Calculations on trigonal Ba2NH (P-3m1) with PBEsol on HSE06 bands + SOC yield an electron mobility averaged over all directions at 300 K of 56.39 cm²/Vs, an electron mobility (⊥ c, 300 K) of 60.98 cm²/Vs and an electron mobility μe in the c direction at 300 K of 47.22 cm²/Vs.